Calculated properties

ωB97M-V/SMD//B3LYP-D4 predicts that the Si-N cleavage reaction in the SiN_x wet etch by aqueous HF (model cluster Si(NH2)2(OH)-NHSiH3) (3 further explicit waters, etchant at 1 mol/L, associative path) (remark: this method missed its lab check) has an electronic energy of the sixth intermediate relative to the separated reactants (adduct) of -94.8 kJ/mol, an electronic energy of the seventh transition state relative to the separated reactants (Si-N breaks) of -88.2 kJ/mol and a product complex (PC) electronic energy relative to infinitely separated reactants of -167.9 kJ mol⁻¹.